## an O vacancy with added N near the interface of monoclinic HfO2(001) on amorphous SiO2, 0.8 Å into the monoclinic HfO2 from interface 2
r2SCAN meta-GGA results
remark: one site in one model; a lower state of another sort isn't counted; not checked against measurements
binding energy (positive if bound) relative to a free N atom (Fermi level at mid-gap of monoclinic HfO2): 4.69 eV

## O vacancy–N complex in the interface region of SiO2 on Si(001), model no. 2, distance from interface 1 into the Si: 0.8 Å
HISS results
remark: one site in one model; includes a wider rearrangement of the stack; its depth differs with its charge; not checked against measurements
binding energy of N relative to a free N atom (positive if bound), charge state 0 before and after binding: 5.77 eV
binding energy referenced to a single N atom in vacuum (p-type limit with E_F at the Si VBM, positive for exothermic binding): 6.48 eV
binding energy E_b with respect to a free N atom (E_F at Si mid-gap, E_b > 0 if bound): 5.77 eV
energy gained on binding a free nitrogen atom when the Fermi level lies at the conduction band minimum of silicon: 5.77 eV

## V_O–N pair near the SiO2/GaN heterointerface on the polar faces, 0.7 Å into amorphous SiO2 from interface 1 (Ga face, (0001), of GaN)
HISS results
remark: one site in one model; not checked against measurements
binding energy of N relative to a free N atom (positive if bound), charge state +1 before and after binding: 4.29 eV
binding energy of N relative to a free N atom (positive if bound), charge state 0 before and after binding: 5.08 eV
binding energy of N relative to a free N atom (positive if bound), charge state -1 before and after binding: 6.49 eV
N BE w.r.t. isolated atom (Fermi level at GaN VB maximum, positive = bound): 1.79 eV
energy cost of removing the bound N as a free atom with E_F at mid-gap of GaN: 4.68 eV
binding energy with respect to free atomic nitrogen for a Fermi level at the GaN conduction-band edge (positive means favourable): 6.49 eV